| compound | case | theory | remark | core-level Zn 2p3/2 binding energy (from the vacuum level of the adsorbate-free surface, calibrated to one measured line) [eV] |
|---|---|---|---|---|
| (0001) face of wurtzite-structure ZnO after hydroxylation, carrying 5.6 OH bridges per nm² | surface Zn atom (bonded to 3 O, and to N of the adsorbate; 1.1 Å below the adsorbate-free surface's top heavy atom; one of 2 alike) beside intact adsorbed Hf(NMe2)4, surface concentration Γ = 0.92 nm⁻² | PBEsol ΔSCF on r²SCAN+rVV10 geometries | its lab check passed, but had no case like this; the slab has an unscreened polarization field; the slab's own field lowers the top's lines by roughly 0.2 eV against the substrate's; its calibration, in a metal, may not carry over; a bond of the surface opens | 1024.10 |